DFT results

Within DFT-r2SCAN, monoclinic AlYBa$_{2}$O$_{5}$(1 0 -1) in P2$_{1}$/c, #14 (terminated by a half-occupied layer of Ba over Ba, O, O, YO$_{2}$, Al$_{2}$O$_{2}$, YO$_{2}$, O, O, Ba and 2 Ba) is found to have an occupied surface-state level above the bulk VBM of 0.21 eV and an average surface stress (f$_{xx}$ + f$_{yy}$)/2 (positive in tension) of 1.2 N/m.
Within DD-RSH-CAM, Cd on S's site in Mg4CdS5 in I-4m2 (site 4f at 0 0.5 0.05) is found to have a (+1/0) CTL above the VBM of 3.26 eV, a (+1/0) CTL below the CBM of 1.47 eV, a (0/-1) CTL above the VBM of 4.31 eV and a (0/-1) CTL below the CBM of 0.41 eV.
Within DFT-HSE06, a substitutional Se impurity at the P site in monoclinic palladium diphosphide (PdP$_{2}$) in C2/c, #15 (remark: further charges may be stable) is found to have a (+1/0) CTL above the VBM of 1.00 eV and a (+1/0) CTL below the CBM of 0.00 eV.
Within DFT-HSE06, t-zirconia(1 0 1) (terminated by O over O and 2 Zr, from the bulk band edges) is found to have an ionisation energy of 8.19 eV.
Within DFT-HSE06, triclinic C$_{18}$H$_{20}$N$_{4}$NiO$_{6}$(1 -1 0) in P-1, #2 (terminated by H (out of H$_{2}$O) over H, a half-occupied layer of C, C, H (out of CH), C, H, C (out of CH), H, a half-occupied layer of C, CO, H, HO (out of H$_{2}$O) and N, from the bulk band edges) is found to have a CBM depth below vacuum of 1.31 eV.
Within DFT-r2SCAN, α-hafnium oxide phosphate(1 0 -1) (terminated by HfO$_{3}$ over O) is found to have an occupied surface-state level above the bulk VBM of 0.30 eV and an average surface stress (f$_{xx}$ + f$_{yy}$)/2 (positive in tension) of 1.4 N/m.
Within DFT-r2SCAN, the (201) surface of Ti3Rh5 in Pbam (ending in TiRh over Rh) is found to have a work function of 4.56 eV.
Zn vacancy in cubic ZnIn2S4 in Fd-3m was studied in r2SCAN with HSE06 band edges (remark: further charges may be stable), where its (+4/+2) CTL above the VBM equals 0.81 eV, its (+4/+2) CTL below the CBM equals 1.55 eV, its (+2/-2) CTL above the VBM equals 0.90 eV and its (+2/-2) CTL below the CBM equals 1.46 eV.
A neutral Pd vacancy in cubic Pd$_{3}$YS$_{4}$ in Pm-3n, #223 (Pd-rich growth conditions) was studied in DFT-r2SCAN, where its unrelaxed E$_{form}$ equals 0.88 eV and its change in net magnetisation equals 0.0 Bohr magnetons.
Within DFT-r2SCAN, tetragonal Pd$_{4}$Sb(1 2 1) in I4/m, #87 (terminated by Pd$_{4}$Sb over Pd$_{4}$Sb) is found to have a work function of 4.88 eV.
Within DFT-HSE06, a random substitutional alloy of Lu$_{0.1}$Bi$_{0.9}$VO$_{4}$ in I4$_{1}$/a, #88 is found to have a computed fundamental gap including spin–orbit effects of 3.19 eV, a computed smallest direct band-gap energy E$_{g}$,dir of 3.44 eV, a computed E$_{g}$ bowing factor of 1.42 eV and a bowing parameter b (with SOC) of 1.55 eV.
Within DFT-HSE06, a substitutional C impurity at the O site in orthorhombic Bi$_{2}$O$_{6}$Se in Ccce, #68 (crystallographic site 16i, (x, y, z) = (0.16, 0.18, 0.41)) is found to have a (+2/+1) CTL above the VBM of 1.79 eV, a (+2/+1) CTL below the CBM of 1.74 eV, a (+1/0) CTL above the VBM of 2.09 eV and a (+1/0) CTL below the CBM of 1.44 eV.